Within MACE-MPA-0 (machine-learned potential), InScO₃(11-20) (space group R3m) (6.8 Å film) is found to have a surface energy σ of 0.91 J m⁻².
Ca₂CdAsSb(100) (space group Cmc2₁) (8.8 Å film) was studied in HSEsol (remark: doubtful: it includes the strain energy of another functional's geometry), where its surface energy σ equals 0.83 J m⁻².
Within MACE-MPA-0 (machine-learned potential), the (100) surface of Cs2N3Br (space group P4/mbm) (12.5 Å film) is found to have a surface energy σ of 0.17 J m⁻².
Within PET-OMAD-S (machine-learned potential), CdGaSbSe(11-20) (space group R3m) (19.4 Å film) is found to have a surface energy σ of 0.40 J m⁻².
Within DFT (PBEsol), Hf₅NbRh₄(110) (space group P4/mmm) (7.0 Å film) is found to have a surface energy σ of 1.96 J m⁻².
VCr₇(100) (space group I4/mmm) (8.0 Å film) was studied in r2SCAN meta-GGA, where its surface energy σ equals 3.53 J m⁻².
Within DFT (PBEsol), LaNiSiN(100) (space group P4/nmm) (7.6 Å film) is found to have a surface energy σ of 1.65 J m⁻².
Within BEEF-vdW, Mg₅Sb(100) (space group Cmmm) (8.9 Å film) (remark: doubtful: it includes the strain energy of another functional's geometry) is found to have a surface energy σ of 0.65 J m⁻².
ordered Ta₀.₈Nb₀.₂(001) (space group I4/m) (9.8 Å film) was studied in HSE06 hybrid DFT (remark: doubtful: it includes the strain energy of another functional's geometry), where its surface energy σ equals 2.55 J m⁻².
Within DFT (PBEsol), MoPd₇(100) (space group I4/mmm) (5.8 Å film) is found to have a surface energy σ of 2.14 J m⁻².
Within DFT (PBEsol), Ag₅Al₄(110) (space group I4/mmm) (12.3 Å film) is found to have a surface energy σ of 1.06 J m⁻².
Within SG4, LaGa₄Al(110) (space group Cmcm) (8.6 Å film) (remark: doubtful: it includes the strain energy of another functional's geometry) is found to have a surface energy σ of 0.86 J m⁻².